Relaxed structures from a DFT study of interstitial H near the interface of HfO2 on Ge(001)

They can include metastable forms and reference structures, such as a clean host or a free molecule. Learned potentials proposed many of the starting structures, and made any amorphous part.

A periodic cell (Ge88H5Hf37O86, charge -1), relaxed in r2SCAN:
216
Lattice="11.3521 0 0 0 11.3521 0 -0.0988 -0.4446 27.7928" pbc="T T T"
Ge 11.079 8.857 0.4
Ge 0.419 2.495 0.484
Ge 8.196 5.548 0.514
Ge 5.888 7.982 0.486
Ge 8.749 0.045 0.647
Ge 2.717 0.07 0.594
Ge 5.155 3.266 0.663
Ge 3.344 5.043 0.674
Ge 9.856 7.069 1.65
Ge 7.101 9.832 1.704
Ge 4.243 1.404 1.938
Ge 1.321 9.932 1.939
Ge 10.114 1.442 2.04
Ge 1.507 4.122 1.966
Ge 6.975 4.134 2.043
Ge 4.245 6.931 1.956
Ge 11.319 5.646 3.152
Ge 8.511 8.45 3.229
Ge 5.695 11.249 3.208
Ge 2.792 8.446 3.257
Ge 8.532 2.781 3.357
Ge 2.821 2.703 3.46
Ge 5.674 5.628 3.47
Ge 0.028 11.294 3.486
Ge 7.109 1.288 4.698
Ge 9.943 4.264 4.715
Ge 1.385 7.004 4.668
Ge 4.253 9.87 4.683
Ge 4.245 4.164 4.816
Ge 7.12 7.085 4.765
Ge 9.895 9.831 4.752
Ge 1.435 1.341 4.897
Ge 5.706 2.728 6.149
Ge 2.795 5.608 6.144
Ge -0.008 8.411 6.129
Ge 2.882 -0.097 6.214
Ge 8.495 -0.089 6.161
Ge -0.014 2.819 6.189
Ge 8.53 5.66 6.171
Ge 5.662 8.47 6.153
Ge 4.302 1.346 7.617
Ge 9.906 1.361 7.571
Ge 1.418 4.219 7.618
Ge 7.104 4.191 7.553
Ge 4.218 7.031 7.556
Ge 9.953 7.038 7.618
Ge 1.412 9.821 7.564
Ge 7.09 9.866 7.591
Ge -0.01 -0.088 8.957
Ge 5.698 -0.09 9.024
Ge 2.869 2.793 9.009
Ge 8.525 2.808 8.995
Ge -0.002 5.615 9.044
Ge 5.639 5.593 8.959
Ge 2.797 8.414 9.008
Ge 8.539 8.484 9.016
Ge 1.413 1.335 10.343
Ge 7.081 7.028 10.333
Ge 7.129 1.359 10.386
Ge 4.233 9.834 10.387
Ge 4.251 4.223 10.482
Ge 9.953 4.189 10.462
Ge 1.38 7.036 10.49
Ge 9.965 9.892 10.489
Ge 2.803 -0.081 11.758
Ge 0.054 2.714 11.828
Ge 5.728 2.744 11.81
Ge 8.506 5.686 11.783
Ge 5.674 8.42 11.763
Ge 8.6 0.062 11.864
Ge 2.794 5.649 11.924
Ge -0.002 8.46 11.978
Ge 7.08 9.961 13.063
Ge 4.165 1.378 13.157
Ge 7.236 4.141 13.166
Ge 1.346 4.184 13.314
Ge 4.337 7.021 13.285
Ge 1.487 9.92 13.341
Ge 10.052 1.377 13.415
Ge 9.863 7.032 13.369
H 4.321 4.059 14.192
Ge 5.422 5.154 14.331
Ge 5.503 -0.165 14.432
Ge 10.801 5.114 14.53
Ge 8.127 8.373 14.537
Ge 9.09 3.316 14.597
Ge 3.209 8.731 14.625
Ge 2.634 2.561 14.689
O 6.707 7.316 14.689
Ge 0.262 0.088 14.892
O 4.384 10.014 15.244
O 1.472 1.339 15.518
H 6.305 0.506 15.564
H 11.245 5.363 15.959
O 5.8 5.173 16.067
O 3.472 2.788 16.2
O 2.579 8.445 16.219
O 8.692 3.01 16.307
O 8.061 8.844 16.259
O 10.879 10.801 16.325
O 2.986 5.61 16.38
O 8.429 5.921 16.652
Hf 6.56 7.098 16.738
O -0.016 7.923 17.028
O 4.948 8.045 17.213
O 4.307 0.515 17.343
Hf 1.813 6.901 17.429
O 8.054 0.492 17.481
O 5.75 3.001 17.509
Hf 7.458 4.177 17.458
O 2.061 10.644 17.533
Hf 3.968 4.393 17.591
Hf 3.998 9.783 17.563
Hf 2.408 1.319 17.683
O 0.232 5.653 17.919
Hf 6.182 1.086 17.957
Hf 0.228 9.723 18.03
Hf 8.146 9.8 18.137
O 2.166 3.332 18.155
Hf 9.791 6.733 18.183
O 6.088 10.263 18.215
O 5.794 5.578 18.384
Hf 9.706 1.547 18.486
O 7.588 7.692 18.474
O 0.479 1.194 18.562
O 9.841 10.889 18.806
O 8.309 5.249 18.946
O 2.777 5.686 18.912
O 1.86 8.333 18.892
O 9.842 8.613 18.893
O 8.015 2.707 18.972
O 10.441 3.463 18.962
Hf 0.866 4.292 19.303
O 3.933 9.891 19.581
O 2.87 1.13 19.745
O 5.743 0.97 19.862
O 4.226 3.759 19.874
Hf 6.758 6.445 19.885
O 0.55 10.212 20.066
O 7.747 10.177 20.132
O 10.221 6.115 20.169
Hf 9.042 4.02 20.448
O 5.945 8.163 20.497
Hf 0.989 0.867 20.628
O 10.057 1.354 20.585
Hf 5.74 10.239 20.563
Hf 2.406 9.102 20.749
O 1.236 2.881 20.834
Hf 4.413 2.08 20.89
Hf 3.389 5.435 20.86
Hf 9.593 10.374 20.918
O 1.229 5.456 21.032
O 7.821 5.436 21.304
O 3.331 7.362 21.335
O 5.349 5.786 21.474
O 10.437 3.91 21.902
Hf 10.964 6.751 21.925
O 9.538 8.568 21.899
O 8.048 3.012 22.043
O 4.17 9.551 22.04
O 2.009 10.847 21.979
O 0.889 8.323 22.137
O 5.427 0.327 22.216
O 8.362 0.138 22.348
O 10.888 -0.134 22.36
Hf 5.162 7.762 22.39
O 3.212 1.754 22.48
O 5.329 3.158 22.496
Hf 0.996 3.894 22.632
O 3.025 4.405 22.553
Hf 9.663 1.826 22.713
Hf 6.769 4.502 22.745
O 6.747 9.218 22.715
Hf 3.647 -0.121 23.287
O 9.518 6.436 23.34
O 0.344 2.051 23.395
O 6.765 6.696 23.371
Hf 0.594 9.886 23.442
O 0.609 5.723 23.534
Hf 8.378 8.209 23.633
Hf 6.815 -0.177 23.716
Hf 3.855 3.211 23.979
O 4.6 7.492 24.322
O 2.429 9.883 24.302
O 9.557 3.414 24.419
O 10.325 9.065 24.432
O 9.267 0.985 24.601
O 4.999 10.428 24.615
O 6.702 1.634 24.728
O 1.861 3.698 24.675
O 7.382 4.538 24.714
O 4.871 4.728 24.815
O 3.107 1.405 24.922
O 7.965 9.888 24.886
O 0.282 -0.135 25.134
Hf 9.379 5.389 25.052
Hf 1.133 1.727 25.233
Hf 6.078 6.307 25.284
Hf 1.444 5.739 25.441
O 8.127 7.001 25.461
Hf 3.685 8.887 25.544
Hf 8.24 2.465 25.605
Hf 9.706 10.642 25.577
O 2.184 7.534 25.675
O 10.995 5.756 26.169
O 5.239 7.822 26.643
O 11.195 2.484 26.653
O 8.627 4.127 26.942
O 2.582 4.972 26.928
H 0.302 8.07 26.873
O 8.498 0.607 26.978
H 5.531 2.43 27.043
O 3.394 9.955 27.235
O 1.577 0.892 27.586
O 6.703 6.069 27.61
O 9.857 9.793 27.576

A periodic cell (Ge88H5Hf37O86, net moment 1 μB), relaxed in r2SCAN:
216
Lattice="11.3521 0 0 0 11.3521 0 -0.0988 -0.4446 27.7928" pbc="T T T"
Ge 11.079 8.858 0.39
Ge 0.416 2.497 0.478
Ge 8.197 5.549 0.512
Ge 5.889 7.983 0.485
Ge 8.746 0.045 0.645
Ge 2.717 0.072 0.59
Ge 5.156 3.267 0.657
Ge 3.345 5.042 0.67
Ge 9.857 7.07 1.641
Ge 7.1 9.833 1.7
Ge 4.241 1.407 1.933
Ge 1.318 9.934 1.932
Ge 10.112 1.444 2.034
Ge 1.506 4.124 1.96
Ge 6.973 4.136 2.038
Ge 4.242 6.932 1.951
Ge 11.317 5.649 3.142
Ge 2.79 8.448 3.247
Ge 8.511 8.451 3.221
Ge 5.693 11.252 3.201
Ge 8.53 2.783 3.349
Ge 0.026 -0.056 3.478
Ge 2.819 2.706 3.453
Ge 5.672 5.63 3.463
Ge 7.107 1.292 4.688
Ge 9.941 4.267 4.702
Ge 1.382 7.008 4.656
Ge 9.893 9.834 4.74
Ge 4.251 9.872 4.671
Ge 4.242 4.168 4.806
Ge 7.119 7.087 4.755
Ge 1.433 1.342 4.887
Ge 5.704 2.732 6.14
Ge 2.792 5.613 6.136
Ge -0.011 8.414 6.12
Ge 5.66 8.475 6.145
Ge 2.881 -0.096 6.205
Ge 8.494 -0.085 6.153
Ge -0.018 2.824 6.179
Ge 8.529 5.661 6.163
Ge 7.101 4.194 7.54
Ge 4.217 7.035 7.542
Ge 4.3 1.35 7.601
Ge 9.905 1.364 7.556
Ge 1.414 4.223 7.603
Ge 9.95 7.042 7.604
Ge 1.41 9.823 7.551
Ge 7.089 9.871 7.578
Ge -0.013 -0.086 8.953
Ge 5.698 -0.078 9.018
Ge 2.863 2.795 8.999
Ge 8.525 2.812 8.992
Ge -0.002 5.622 9.039
Ge 5.636 5.596 8.956
Ge 2.797 8.418 9.005
Ge 8.533 8.486 9.011
Ge 1.409 1.34 10.331
Ge 7.079 7.028 10.322
Ge 7.132 1.365 10.378
Ge 9.954 4.195 10.447
Ge 4.237 9.842 10.37
Ge 4.244 4.223 10.465
Ge 1.381 7.041 10.48
Ge 9.963 9.892 10.475
Ge 2.802 -0.074 11.764
Ge 0.055 2.718 11.833
Ge 5.721 2.751 11.813
Ge 8.509 5.694 11.787
Ge 5.676 8.432 11.764
Ge 8.597 0.06 11.867
Ge 2.794 5.649 11.927
Ge -0.002 8.465 11.98
Ge 7.076 9.966 13.062
Ge 4.166 1.383 13.155
Ge 7.229 4.151 13.15
Ge 1.343 4.189 13.313
Ge 4.336 7.034 13.269
Ge 1.479 9.927 13.331
Ge 10.041 1.384 13.403
Ge 9.87 7.037 13.367
H 4.306 4.07 14.184
Ge 5.409 5.16 14.338
Ge 5.505 -0.154 14.445
Ge 10.804 5.123 14.547
Ge 8.12 8.371 14.543
Ge 9.078 3.331 14.598
Ge 3.211 8.74 14.636
Ge 2.627 2.559 14.704
O 6.719 7.294 14.68
Ge 0.257 0.092 14.91
O 4.382 10.024 15.235
O 1.466 1.339 15.517
H 6.314 0.509 15.574
H 11.251 5.359 15.98
O 5.801 5.166 16.061
O 3.477 2.783 16.2
O 2.58 8.443 16.217
O 8.664 3.007 16.288
O 8.05 8.843 16.256
O 10.875 10.794 16.33
O 2.993 5.606 16.38
O 8.436 5.913 16.65
Hf 6.565 7.093 16.744
O -0.004 7.918 17.028
O 4.956 8.056 17.188
O 4.316 0.517 17.352
Hf 1.819 6.896 17.433
O 8.065 0.488 17.491
O 5.746 2.999 17.518
Hf 7.454 4.171 17.47
O 2.067 10.641 17.529
Hf 3.969 4.388 17.602
Hf 4.01 9.788 17.583
Hf 2.415 1.312 17.713
O 0.239 5.644 17.91
Hf 6.195 1.087 17.975
Hf 0.237 9.714 18.045
Hf 8.15 9.795 18.148
O 2.167 3.329 18.154
Hf 9.798 6.722 18.183
O 6.092 10.265 18.216
O 5.8 5.583 18.375
Hf 9.714 1.536 18.51
O 7.586 7.69 18.473
O 0.483 1.184 18.573
O 9.847 10.878 18.826
O 8.309 5.248 18.949
O 2.781 5.683 18.913
O 1.869 8.332 18.892
O 9.846 8.602 18.881
O 8.013 2.704 18.968
O 10.44 3.459 18.96
Hf 0.866 4.288 19.308
O 3.939 9.889 19.592
O 2.873 1.124 19.756
O 5.748 0.966 19.876
O 4.229 3.755 19.877
Hf 6.758 6.445 19.891
O 0.566 10.206 20.071
O 7.746 10.169 20.136
O 10.231 6.106 20.165
Hf 9.047 4.024 20.453
O 5.944 8.16 20.5
O 10.057 1.357 20.595
Hf 5.744 10.236 20.584
Hf 0.989 0.861 20.652
O 1.237 2.877 20.834
Hf 2.409 9.099 20.76
Hf 4.42 2.08 20.903
Hf 3.391 5.431 20.866
Hf 9.585 10.374 20.938
O 1.234 5.452 21.033
O 7.827 5.441 21.308
O 3.333 7.357 21.339
O 5.354 5.782 21.474
O 10.441 3.917 21.904
Hf 10.966 6.745 21.928
O 9.537 8.563 21.901
O 8.049 3.014 22.041
O 4.169 9.548 22.05
O 2.012 10.844 21.991
O 0.89 8.318 22.142
O 5.426 0.327 22.228
O 10.892 -0.137 22.363
O 8.361 0.136 22.35
Hf 5.161 7.758 22.396
O 3.21 1.753 22.485
O 5.332 3.158 22.503
Hf 1.001 3.892 22.633
O 3.03 4.403 22.558
Hf 9.66 1.83 22.722
Hf 6.773 4.503 22.745
O 6.745 9.219 22.713
Hf 3.647 -0.121 23.299
O 9.52 6.434 23.343
O 0.344 2.049 23.391
O 6.764 6.695 23.375
O 0.612 5.722 23.535
Hf 0.595 9.88 23.45
Hf 8.377 8.205 23.637
Hf 6.814 -0.178 23.727
Hf 3.857 3.209 23.988
O 4.596 7.487 24.326
O 2.429 9.882 24.313
O 9.553 3.408 24.417
O 10.323 9.062 24.434
O 9.256 0.981 24.602
O 5.001 10.424 24.622
O 6.692 1.635 24.733
O 1.86 3.695 24.676
O 7.381 4.535 24.716
O 4.868 4.726 24.827
O 3.107 1.402 24.928
O 7.962 9.881 24.89
O 0.278 -0.134 25.136
Hf 9.379 5.386 25.054
Hf 1.132 1.726 25.233
Hf 6.077 6.304 25.288
Hf 1.443 5.739 25.442
O 8.128 6.995 25.465
Hf 3.686 8.883 25.548
Hf 8.233 2.465 25.607
Hf 9.703 10.64 25.577
O 2.182 7.533 25.684
O 10.995 5.753 26.172
O 5.242 7.822 26.644
O 11.19 2.484 26.65
O 8.628 4.125 26.944
O 2.583 4.966 26.925
H 0.305 8.073 26.864
O 8.493 0.606 26.979
H 5.532 2.427 27.038
O 3.4 9.951 27.243
O 1.575 0.894 27.585
O 6.702 6.069 27.614
O 9.854 9.793 27.578

A periodic cell (Ge88H5Hf37O86, charge +1), relaxed in r2SCAN:
216
Lattice="11.3521 0 0 0 11.3521 0 -0.0988 -0.4446 27.7928" pbc="T T T"
Ge 0.35 2.446 0.475
Ge 8.172 5.506 0.523
Ge 5.888 7.926 0.51
Ge 11.105 8.75 0.462
Ge 2.655 0.077 0.601
Ge 5.113 3.213 0.636
Ge 3.304 4.981 0.63
Ge 8.809 11.261 0.679
Ge 9.824 7.009 1.685
Ge 7.086 9.775 1.714
Ge 4.204 1.374 1.939
Ge 1.457 4.09 1.933
Ge 4.198 6.873 1.925
Ge 6.932 4.074 2.019
Ge 1.305 9.901 1.961
Ge 10.095 1.376 2.068
Ge 11.282 5.59 3.161
Ge 8.478 8.397 3.249
Ge 5.661 11.208 3.196
Ge 8.486 2.725 3.343
Ge 2.77 8.398 3.25
Ge 2.768 2.667 3.444
Ge 5.63 5.573 3.446
Ge 0.008 11.239 3.517
Ge 7.068 1.243 4.695
Ge 9.898 4.204 4.702
Ge 1.346 6.961 4.661
Ge 4.227 9.819 4.666
Ge 4.199 4.121 4.799
Ge 7.069 7.028 4.759
Ge 9.86 9.781 4.763
Ge 1.407 1.302 4.904
Ge 5.655 2.681 6.138
Ge 2.758 5.566 6.13
Ge 5.621 8.428 6.144
Ge 11.299 8.355 6.134
Ge 11.288 2.769 6.179
Ge 8.484 5.599 6.155
Ge 2.853 11.198 6.198
Ge 8.459 11.219 6.156
Ge 7.055 4.143 7.544
Ge 4.17 6.996 7.54
Ge 1.376 9.77 7.55
Ge 4.264 1.285 7.603
Ge 9.869 1.311 7.569
Ge 1.37 4.173 7.589
Ge 9.891 6.98 7.611
Ge 7.046 9.829 7.576
Ge 5.59 5.564 8.935
Ge 11.311 11.207 8.944
Ge 5.671 -0.128 9.023
Ge 2.801 2.721 8.965
Ge 8.474 2.754 8.983
Ge 11.314 5.57 9.02
Ge 2.757 8.372 9.004
Ge 8.462 8.431 9
Ge 1.383 1.267 10.344
Ge 6.983 7.011 10.349
Ge 7.088 1.325 10.405
Ge 9.928 4.129 10.423
Ge 4.18 4.167 10.397
Ge 4.206 9.792 10.375
Ge 9.908 9.831 10.438
Ge 1.327 6.996 10.475
Ge 8.463 5.642 11.701
Ge 2.834 -0.104 11.759
Ge 8.559 -0.031 11.841
Ge -0.007 2.626 11.811
Ge 5.619 2.732 11.764
Ge 5.55 8.37 11.833
Ge 2.701 5.515 11.855
Ge 11.285 8.429 11.943
Ge 7.183 4.083 13.054
Ge 7.003 9.943 13.073
Ge 4.19 1.351 13.186
Ge 1.274 4.102 13.29
Ge 4.089 6.915 13.28
Ge 9.812 6.946 13.32
Ge 1.432 9.927 13.262
Ge 9.986 1.292 13.4
Ge 5.849 5.613 14.321
Ge 5.588 -0.087 14.525
Ge 8.986 3.239 14.486
Ge 10.711 4.997 14.492
Ge 8.116 8.361 14.508
Ge 2.627 2.542 14.652
O 6.709 7.197 14.719
Ge 2.607 8.314 14.655
Ge 0.292 0.074 14.839
O 1.153 7.176 15.195
H 0.361 7.732 15.221
O 4.561 10.12 15.344
H 6.47 0.734 15.515
O 1.513 1.314 15.469
H 11.068 5.146 15.954
O 5.908 5.176 16.047
O 3.47 2.865 16.156
O 8.486 3.011 16.172
O 7.883 8.816 16.228
O 11.074 10.484 16.182
O 3.225 5.692 16.396
O 2.755 8.597 16.38
O 8.467 5.928 16.678
Hf 6.577 7.141 16.867
O 4.42 0.707 17.439
Hf 7.446 4.169 17.421
Hf 2.039 6.925 17.391
O 5.011 8.061 17.395
Hf 4.19 9.929 17.382
O 2.239 10.75 17.495
O 8.319 0.464 17.552
O 5.754 3.04 17.556
Hf 4.035 4.364 17.604
Hf 2.468 1.391 17.678
O 0.273 5.959 17.802
O 10.187 8.56 17.929
Hf 6.36 1.132 18.002
O 6.246 10.361 18.03
O 0.361 1.089 18.141
O 2.127 3.415 18.125
Hf 8.292 9.804 18.105
Hf 0.416 10.082 18.136
Hf 9.692 6.641 18.193
O 5.818 5.643 18.389
Hf 9.814 1.483 18.647
O 7.751 7.709 18.585
O 1.662 8.418 18.841
O 8.005 2.656 18.942
O 10.438 3.516 18.929
O 2.803 5.735 18.899
O 8.257 5.205 18.976
O 9.935 10.73 19.126
Hf 0.835 4.417 19.236
O 4.027 9.914 19.52
O 2.852 1.243 19.762
O 5.788 0.96 19.888
O 4.256 3.796 19.878
Hf 6.759 6.449 19.951
O 0.98 10.596 20.021
O 10.188 6.182 20.14
O 7.724 10.164 20.093
Hf 8.992 3.991 20.455
O 5.985 8.176 20.533
Hf 5.738 10.263 20.604
O 10.092 1.455 20.718
O 1.217 3.03 20.741
Hf 2.472 9.199 20.657
Hf 3.378 5.475 20.849
Hf 4.423 2.088 20.866
O 1.2 5.54 20.991
Hf 1.2 0.997 21.09
Hf 9.416 10.51 21.169
O 7.815 5.427 21.338
O 3.355 7.407 21.271
O 5.332 5.789 21.497
O 10.381 4.005 21.922
Hf 10.94 6.801 21.905
O 9.48 8.6 21.879
O 0.874 8.35 21.986
O 4.212 9.596 22.023
O 7.99 3.035 22.053
O 2.069 10.782 22.139
O 5.409 0.385 22.298
O 3.052 1.721 22.342
O 10.955 -0.273 22.389
Hf 5.137 7.798 22.401
O 8.327 0.281 22.451
O 2.987 4.457 22.54
O 5.252 3.12 22.563
Hf 0.949 3.999 22.573
O 6.757 9.292 22.735
Hf 9.612 1.95 22.796
Hf 6.704 4.513 22.767
O 0.414 1.997 23.149
O 9.513 6.459 23.348
O 6.75 6.769 23.348
Hf 3.663 -0.11 23.369
O 0.643 5.825 23.501
Hf 0.672 9.755 23.458
Hf 8.354 8.205 23.649
Hf 6.76 -0.177 23.835
Hf 3.759 3.282 23.97
O 4.583 7.498 24.327
O 2.529 9.751 24.29
O 9.578 3.415 24.424
O 10.386 8.966 24.439
O 1.709 3.685 24.605
O 9.646 0.973 24.659
O 7.349 4.668 24.661
O 5.027 10.491 24.706
O 3.007 1.419 24.841
O 4.821 4.741 24.779
O 7.036 1.583 24.861
O 8.063 9.934 24.867
O 0.441 -0.259 25.133
Hf 1.004 1.685 25.143
Hf 9.305 5.412 25.053
Hf 6.072 6.327 25.279
Hf 1.394 5.712 25.447
O 8.102 7.061 25.465
Hf 3.653 8.811 25.638
Hf 9.839 10.537 25.598
Hf 8.58 2.294 25.817
O 2.176 7.479 25.78
O 10.95 5.714 26.152
O 11.017 2.344 26.624
O 5.252 7.808 26.663
O 8.624 4.115 26.922
O 2.547 4.82 26.851
O 8.639 0.487 27
H 5.476 2.368 27.018
H 0.349 7.944 26.955
O 3.337 9.965 27.239
O 1.529 0.899 27.553
O 6.701 6.033 27.586
O 9.907 9.679 27.583

A periodic cell (Ge88H5Hf37O86, charge -1), relaxed in r2SCAN:
216
Lattice="11.3521 0 0 0 11.3521 0 -0.0988 -0.4446 27.7928" pbc="T T T"
Ge 11.081 8.866 0.404
Ge 0.436 2.502 0.482
Ge 8.204 5.551 0.516
Ge 5.899 7.982 0.486
Ge 2.726 0.077 0.597
Ge 8.752 0.056 0.652
Ge 5.171 3.269 0.663
Ge 3.361 5.046 0.657
Ge 9.863 7.075 1.655
Ge 7.11 9.835 1.706
Ge 4.256 1.408 1.939
Ge 1.33 9.938 1.94
Ge 10.127 1.451 2.037
Ge 1.523 4.133 1.957
Ge 6.987 4.136 2.047
Ge 4.254 6.932 1.953
Ge 11.332 5.65 3.153
Ge 8.521 8.456 3.234
Ge 5.706 11.251 3.213
Ge 2.804 8.449 3.257
Ge 8.547 2.785 3.362
Ge 0.039 -0.051 3.488
Ge 2.837 2.713 3.457
Ge 5.684 5.631 3.471
Ge 7.123 1.29 4.703
Ge 9.96 4.267 4.72
Ge 1.399 7.006 4.671
Ge 4.266 9.87 4.687
Ge 4.258 4.169 4.822
Ge 7.131 7.086 4.767
Ge 9.909 9.835 4.756
Ge 1.452 1.348 4.895
Ge 0.006 8.413 6.132
Ge 2.897 -0.091 6.216
Ge 8.508 -0.089 6.169
Ge 5.72 2.73 6.153
Ge 0.006 2.823 6.194
Ge 2.807 5.609 6.154
Ge 8.545 5.663 6.175
Ge 5.674 8.467 6.159
Ge 4.32 1.347 7.623
Ge 9.927 1.362 7.573
Ge 1.434 4.218 7.634
Ge 7.12 4.192 7.558
Ge 4.233 7.029 7.567
Ge 9.971 7.038 7.623
Ge 1.429 9.824 7.566
Ge 7.105 9.86 7.598
Ge 0.007 -0.089 8.963
Ge 5.712 -0.098 9.03
Ge 2.893 2.794 9.021
Ge 8.548 2.808 8.996
Ge 5.654 5.588 8.972
Ge 2.809 8.415 9.016
Ge 8.555 8.476 9.025
Ge 0.009 5.616 9.06
Ge 1.431 1.334 10.35
Ge 7.095 7.027 10.347
Ge 7.156 1.353 10.379
Ge 4.243 9.834 10.4
Ge 4.273 4.216 10.504
Ge 9.953 4.196 10.481
Ge 1.404 7.029 10.504
Ge 9.985 9.886 10.496
Ge 2.815 -0.082 11.776
Ge 0.068 2.717 11.827
Ge 5.789 2.747 11.815
Ge 8.483 5.662 11.821
Ge 5.683 8.416 11.773
Ge 8.627 0.064 11.869
Ge 2.861 5.691 11.947
Ge 0.012 8.452 11.988
Ge 4.211 1.382 13.148
Ge 7.1 9.963 13.06
Ge 1.384 4.187 13.287
Ge 7.193 4.169 13.273
Ge 10.083 1.381 13.422
Ge 4.529 6.924 13.377
Ge 9.864 7.021 13.369
Ge 1.516 9.899 13.36
Ge 5.51 -0.186 14.438
Ge 5.121 4.718 14.422
Ge 10.824 5.097 14.515
Ge 8.124 8.367 14.537
Ge 9.101 3.301 14.621
Ge 3.268 8.673 14.588
Ge 2.727 2.597 14.674
O 6.677 7.341 14.699
Ge 0.306 0.107 14.899
O 4.403 9.978 15.263
H 3.041 5.555 15.444
O 1.536 1.346 15.527
H 6.304 0.485 15.581
H 11.265 5.381 15.94
O 5.703 5.107 16.125
O 3.526 2.794 16.227
O 2.594 8.357 16.182
O 8.093 8.809 16.271
O 10.877 10.88 16.346
O 8.754 2.975 16.364
O 2.869 5.539 16.391
O 8.374 5.871 16.652
Hf 6.534 7.037 16.707
O -0.035 7.98 17.046
O 4.926 7.975 17.249
O 4.285 0.478 17.329
O 8.033 0.467 17.468
Hf 7.473 4.143 17.472
Hf 1.722 6.994 17.479
Hf 4.001 9.736 17.55
O 2.056 10.594 17.522
O 5.754 2.955 17.579
Hf 2.392 1.286 17.653
Hf 4.058 4.291 17.696
Hf 6.157 1.015 17.937
O 0.199 5.692 17.958
Hf 0.189 9.798 18.048
O 2.175 3.301 18.146
Hf 8.13 9.774 18.131
Hf 9.741 6.745 18.218
O 6.071 10.217 18.186
Hf 9.694 1.555 18.438
O 5.786 5.522 18.438
O 7.582 7.655 18.462
O 0.473 1.161 18.55
O 9.808 10.906 18.813
O 2.795 5.679 18.854
O 1.821 8.329 18.936
O 9.82 8.63 18.91
O 8.031 2.689 18.998
O 10.445 3.459 18.957
O 8.312 5.227 18.954
Hf 0.872 4.273 19.273
O 3.926 9.863 19.576
O 2.859 1.111 19.739
O 5.727 0.927 19.847
O 4.216 3.74 19.829
Hf 6.755 6.428 19.899
O 0.537 10.231 20.077
O 7.723 10.163 20.127
O 10.17 6.159 20.188
Hf 9.036 3.998 20.461
O 5.935 8.144 20.501
Hf 0.976 0.875 20.638
O 10.07 1.362 20.586
Hf 5.727 10.216 20.579
O 1.238 2.891 20.815
Hf 3.371 5.453 20.83
Hf 2.4 9.12 20.777
Hf 4.403 2.049 20.871
Hf 9.567 10.392 20.923
O 1.217 5.466 20.99
O 7.799 5.404 21.313
O 3.314 7.361 21.34
O 5.328 5.776 21.477
O 10.437 3.915 21.902
Hf 10.958 6.767 21.926
O 9.532 8.583 21.907
O 4.156 9.543 22.049
O 1.998 10.854 21.992
O 8.048 3.003 22.066
O 0.885 8.336 22.144
O 5.411 0.323 22.21
O 8.348 0.142 22.335
O 10.872 -0.134 22.372
O 5.324 3.136 22.449
Hf 5.153 7.749 22.397
O 3.204 1.747 22.46
O 3.024 4.393 22.502
Hf 0.995 3.902 22.615
Hf 9.667 1.825 22.717
O 6.732 9.222 22.706
Hf 6.744 4.489 22.763
Hf 3.639 -0.118 23.299
O 9.525 6.443 23.344
O 0.353 2.055 23.379
O 6.77 6.699 23.364
O 0.631 5.734 23.515
Hf 0.582 9.893 23.457
Hf 8.374 8.214 23.631
Hf 6.809 -0.168 23.715
Hf 3.854 3.207 23.938
O 4.603 7.492 24.327
O 2.424 9.888 24.313
O 9.574 3.415 24.426
O 10.32 9.068 24.444
O 9.249 0.988 24.594
O 1.875 3.704 24.646
O 5 10.433 24.614
O 6.691 1.648 24.715
O 7.399 4.533 24.726
O 4.918 4.731 24.699
O 3.113 1.407 24.904
O 7.958 9.895 24.877
O 0.271 -0.119 25.135
Hf 9.387 5.388 25.056
Hf 1.137 1.736 25.229
Hf 6.093 6.313 25.283
Hf 1.459 5.741 25.431
O 8.126 7.005 25.455
Hf 8.234 2.477 25.602
Hf 3.688 8.889 25.553
Hf 9.695 10.65 25.583
O 2.19 7.536 25.674
O 11.013 5.751 26.159
O 11.221 2.502 26.648
O 5.247 7.821 26.64
O 8.643 4.131 26.942
O 2.637 4.963 26.886
H 0.294 8.077 26.873
O 8.497 0.615 26.974
H 5.55 2.441 27.04
O 3.402 9.96 27.234
O 1.59 0.897 27.575
O 6.709 6.066 27.599
O 9.857 9.802 27.574
